First-principles data

When Sn on Se's site in MgZn3Se4 (P-43m) (an ordered alloy) is calculated with HSE06 (remark: this charge state isn't settled), the nearest-neighbor Sn-Zn distance (charge state +1) is 2.58 Å, the magnitude of the Sn displacement from its lattice site for defect charge +1 is 0.65 Å, the nearest-neighbor Sn-Zn distance (charge state 0) is 2.55 Å, the magnitude of the Sn displacement from its lattice site for defect charge 0 is 0.57 Å, the nearest-neighbor Sn-Zn distance (charge state -1) is 2.52 Å and the magnitude of the Sn displacement from its lattice site for defect charge -1 is 0.13 Å.